Calculated properties

Crystal; Symmetry; Method; Formation energy per atom [eV/atom]
K3RbLi2Bi2; Pm; r2SCAN; -0.6
Nb2TiHfSe8; #12; HSE06+D3(BJ); -1.1